With rev-vdW-DF2, we obtain for orthorhombic Au$_{2}$U (No. 65) (remark: doubtful: it includes the strain energy of another functional's geometry) a formation energy of -0.29 eV/atom.

Calculations on trigonal Al$_{4}$NP$_{2}$As (No. 156) with SG4 yield a formation energy of -0.43 eV/atom.

Calculations on Sr2AsBr (R-3m, rhombohedral) with SevenNet-l3i5 (machine-learned potential) yield a formation energy of -1.63 eV/atom.

Calculations on TaMo2O8 (P-3m1) with LAK (remark: doubtful: it includes the strain energy of another functional's geometry) yield a formation energy of -2.48 eV/atom.

Calculations on K2CaPbBr6 (Fm-3m) with DFT (r2SCAN) yield a formation energy of -1.85 eV/atom.

With RPA@r2SCAN, we obtain for hexagonal CoZrSi (No. 186) a formation energy of -0.69 eV/atom.

Calculations on trigonal NbTaZnPb$_{3}$O$_{9}$ (No. 156) with MACE-MPA-0 (machine-learned potential) yield a formation energy of -2.07 eV/atom.

With r2SCAN+D3(BJ), we obtain for monoclinic C$_{6}$H$_{5}$FN$_{2}$S$_{2}$ (No. 14) a formation energy of -0.08 eV/atom.

With vdW-DF, we obtain for monoclinic In$_{2}$Cu$_{4}$Ca$_{3}$ (No. 12) (remark: doubtful: it includes the strain energy of another functional's geometry) a formation energy of -0.23 eV/atom.

Calculations on beta-Cr2N (P-31m) with PET-OMat-S (machine-learned potential) yield a formation energy of -0.44 eV/atom. Experiment gives it a formation enthalpy of -125.52 kJ/mol (single crystal, 298.15 K, adopted from combustion calorimetry and nitrogen equilibrium pressures).

Calculations on TaNbRu2Cu4 (Pmm2) with r2SCAN-L (remark: doubtful: it includes the strain energy of another functional's geometry) yield a formation energy of 0.01 eV/atom.

Calculations on rhombohedral Al$_{2}$Zr$_{5}$C$_{3}$ (No. 166) with DFT (r2SCAN) yield a formation energy of -0.85 eV/atom.